formula & space group & case & method & remark & result \\
\hline
BaCaZnSe3 & Cmcm & - & r2SCAN+rVV10 & has imaginary modes & lowest phonon frequency ω_min (imaginary shown as negative) -16 1/cm; max. phonon frequency 260 1/cm; maximum ω_LO(Γ) 260 1/cm \\
AgNbS3 & Cmcm & - & DFT-r2SCAN & - & vibrational contribution to the free energy at 50 K 40 meV atom⁻¹; vibrational contribution to the free energy at 100 K 36 meV atom⁻¹; vibrational contribution to the free energy at 200 K 20 meV atom⁻¹; vibrational contribution to the free energy at 298 K -7 meV atom⁻¹; vibrational contribution to the free energy at 600 K -129 meV atom⁻¹; vibrational contribution to the free energy at 1000 K -349 meV atom⁻¹ \\
Zn2TiO4 & Imma & holes & HSE06+SOC & - & thermoelectric power (TEP) at 600 K with doping of 1e+18 per cubic centimetre 660 μV K⁻¹; thermoelectric power (TEP) at 600 K with doping of 1e+19 per cubic centimetre 463 μV K⁻¹; thermoelectric power (TEP) at 600 K with doping of 1e+20 per cubic centimetre 270 μV K⁻¹; thermoelectric power (TEP) at 600 K with doping of 1e+21 per cubic centimetre 122 μV K⁻¹ \\
GaAlTe2 & P-6m2 & - & r2SCAN+rVV10 & - & mean phonon frequency ⟨ω⟩ for Ga atoms 162 1/cm; mean phonon frequency ⟨ω⟩ for Al atoms 271 1/cm; mean phonon frequency ⟨ω⟩ for Te atoms 103 1/cm \\
LiScAs2O7 & C2 & - & DFT-HSE06 & - & electronic dielectric constant 3.05; refractive index 1.75; linear birefringence 0.016; sub-gap reflectivity R 0.074; optical polarizability 13.3 Å³ per formula unit \\
CdAs2 (cadmium diarsenide) & I4_122 & - & HSE06+SOC & - & undoped thermopower S at 600 K with relaxation time inversely proportional to the DOS -694 μV K⁻¹; undoped thermopower S at 900 K with relaxation time inversely proportional to the DOS -515 μV K⁻¹ \\
BeGaAlSe4 & I-4 & - & DFT-r2SCAN & - & specific heat c_v at 298 K 0.367 J/g·K \\
ScAl2CON & R-3m & electrons & HSE06+SOC & - & thermoelectric power (TEP) at 900 K with doping of 1e+18 per cubic centimetre -610 μV K⁻¹; thermoelectric power (TEP) at 900 K with doping of 1e+19 per cubic centimetre -474 μV K⁻¹; thermoelectric power (TEP) at 900 K with doping of 1e+20 per cubic centimetre -278 μV K⁻¹; thermoelectric power (TEP) at 900 K with doping of 1e+21 per cubic centimetre -114 μV K⁻¹ \\
hexagonal trilithium antimonide & P6_3/mmc & - & DFT-r2SCAN & - & mean longitudinal optical phonon energy 36 meV \\
SrAg2GeSe2S2 & C2 & - & DFT-r2SCAN & signs depend on the cell's orientation & piezoelectric polarisation per unit strain, e34 -0.29 C m⁻²; piezoelectric polarisation per unit strain, e36 0.26 C m⁻² \\
Ti3O3N2 & Cm & - & DFT-r2SCAN & - & percent expansion of the a axis for 1% volume expansion 0.40; axial strain ε_b (%) at a volume strain of 1% 0.22; linear strain along c (%) per 1% increase in volume 0.38 \\
Ag2GeTe3 & Cmc2_1 & electrons in the conduction band & r2SCAN+SOC & The undoped crystal's own electrons and holes change the coefficient by 10 μV/K or more up to 10¹⁹ per cm³ at 600 K and up to 10²⁰ at 900 K, and the second set's often at heavier doping and lower temperature too. Those values hang on the gap, and on giving electrons and holes the same relaxation time. r2SCAN usually makes a gap too narrow. HSE06 gives these bands a gap of 0.44 eV & largest ratio of power factor to scattering time at 300 K 8.9 ×10¹⁰ W/(m K² s); largest ratio of power factor to scattering time at 600 K 20 ×10¹⁰ W/(m K² s); largest ratio of power factor to scattering time at 900 K 25 ×10¹⁰ W/(m K² s) \\